DFT results

SiH2Cl2 adsorbed on bare IrO2(110) (coverage 0.83 per nm², intact) was studied in r2SCAN+rVV10 (remark: the thin slab distorts; at best metastable, as a reacted form is lower in r2SCAN+rVV10), where its deformation energy of the surface equals 0.15 eV, its deformation energy of the adsorbate equals 0.12 eV, its interaction energy of the deformed adsorbate and surface equals -2.32 eV, its nonlocal dispersion term of the adsorption energy equals -0.50 eV, its zero-point energy change on adsorption equals 0.04 eV and its highest harmonic wavenumber of the adsorbate equals 2374 cm-1.

Within r2SCAN+rVV10, TEAL on bare Al(111) (associative (non-dissociative) adsorption at 0.91 nm⁻²) is found to have a deformation energy of the surface of 0.01 eV, a deformation energy of the adsorbate of 0.57 eV, an interaction energy of the deformed adsorbate and surface of -1.42 eV and a nonlocal dispersion term of the adsorption energy of -0.49 eV.

Within r2SCAN+rVV10, AlEt3 adsorbed on bare β-Si3N4(0001) (associative (non-dissociative) adsorption at 0.67 nm⁻²) (remark: the surface is metastable, as it has a lower form; at best metastable, as a reacted form is lower in r2SCAN+rVV10) is found to have a deformation energy of the surface of 1.00 eV, a deformation energy of the adsorbate of 3.93 eV, an interaction energy of the deformed adsorbate and surface of -9.26 eV and a nonlocal dispersion term of the adsorption energy of -0.66 eV.

Within r2SCAN+rVV10, HNMe2 adsorbed on graphite(0001) (associative (non-dissociative) adsorption at 0.77 nm⁻²) is found to have a deformation energy of the surface of 0.00 eV, a deformation energy of the adsorbate of 0.00 eV, an interaction energy of the deformed adsorbate and surface of -0.35 eV and a nonlocal dispersion term of the adsorption energy of -0.24 eV.

CHF3 adsorbate on a hydroxylated monoclinic HfO2(001) surface with a bridging OH coverage of 7.6 per nm² (associative (non-dissociative) adsorption at 0.95 nm⁻²) was studied in r2SCAN+rVV10, where its deformation energy of the surface equals 0.06 eV, its deformation energy of the adsorbate equals 0.03 eV, its interaction energy of the deformed adsorbate and surface equals -0.59 eV, its nonlocal dispersion term of the adsorption energy equals -0.20 eV, its zero-point energy change on adsorption equals 0.03 eV and its highest harmonic wavenumber of the adsorbate equals 3168 cm-1.

Within r2SCAN+rVV10, MeOH adsorbed on zinc-blende ZnS(110), with one H2S for each top Zn, a third of them split into SH and H (coverage 0.82 per nm², intact) (remark: the surface is metastable, as it has a lower form) is found to have a deformation energy of the surface of 0.13 eV, a deformation energy of the adsorbate of 0.02 eV, an interaction energy of the deformed adsorbate and surface of -0.76 eV, a nonlocal dispersion term of the adsorption energy of -0.14 eV, a zero-point energy change on adsorption of 0.04 eV and a highest harmonic wavenumber of the adsorbate of 3377 cm-1.

MeOH adsorbed on GaN(0001), with H on three in four of the top Ga atoms (associative (non-dissociative) adsorption at 0.95 nm⁻²) was studied in r2SCAN+rVV10 (remark: the slab has an unscreened polarization field), where its deformation energy of the surface equals 0.21 eV, its deformation energy of the adsorbate equals 0.05 eV, its interaction energy of the deformed adsorbate and surface equals -1.79 eV, its nonlocal dispersion term of the adsorption energy equals -0.22 eV, its zero-point energy change on adsorption equals 0.07 eV and its highest harmonic wavenumber of the adsorbate equals 3445 cm-1.

Within r2SCAN+rVV10, AlMe2(OiPr) adsorbed on fluorinated bixbyite Y2O3(111), with 3.1 bridging F per nm² (associative (non-dissociative) adsorption at 0.52 nm⁻²) is found to have a deformation energy of the surface of 0.41 eV, a deformation energy of the adsorbate of 0.92 eV, an interaction energy of the deformed adsorbate and surface of -4.73 eV and a nonlocal dispersion term of the adsorption energy of -0.57 eV.

O3 adsorbate on a hydroxylated monoclinic ZrO2(001) surface with a bridging OH coverage of 7.5 per nm² (associative (non-dissociative) adsorption at 0.93 nm⁻²) was studied in r2SCAN+rVV10, where its deformation energy of the surface equals 0.09 eV, its deformation energy of the adsorbate equals 0.03 eV, its interaction energy of the deformed adsorbate and surface equals -0.76 eV, its nonlocal dispersion term of the adsorption energy equals -0.19 eV, its zero-point energy change on adsorption equals 0.04 eV and its highest harmonic wavenumber of the adsorbate equals 1224 cm-1.

NF3 on clean Pd(111) (associative (non-dissociative) adsorption at 0.95 nm⁻²) was studied in r2SCAN+rVV10 (remark: at best metastable, as a reacted form is lower in r2SCAN+rVV10), where its deformation energy of the surface equals 0.02 eV, its deformation energy of the adsorbate equals 0.00 eV, its interaction energy of the deformed adsorbate and surface equals -0.44 eV, its nonlocal dispersion term of the adsorption energy equals -0.24 eV, its zero-point energy change on adsorption equals 0.01 eV and its highest harmonic wavenumber of the adsorbate equals 905 cm-1.

Within r2SCAN+rVV10, BCl3 adsorbed on Si(111), with one OH on each top Si atom (coverage 0.87 per nm², intact) (remark: an idealized termination; a bond of the surface opens) is found to have a deformation energy of the surface of 2.70 eV, a deformation energy of the adsorbate of 2.26 eV, an interaction energy of the deformed adsorbate and surface of -6.01 eV, a nonlocal dispersion term of the adsorption energy of -0.33 eV, a zero-point energy change on adsorption of 0.03 eV and a highest harmonic wavenumber of the adsorbate of 1226 cm-1.

Within r2SCAN+rVV10, PH3 on AlN(10-10) with every surface Al bonded to one F and every surface N bonded to one H (associative (non-dissociative) adsorption at 1.08 nm⁻²) is found to have a deformation energy of the surface of 0.02 eV, a deformation energy of the adsorbate of 0.01 eV, an interaction energy of the deformed adsorbate and surface of -0.43 eV, a nonlocal dispersion term of the adsorption energy of -0.15 eV, a zero-point energy change on adsorption of 0.04 eV and a highest harmonic wavenumber of the adsorbate of 2437 cm-1.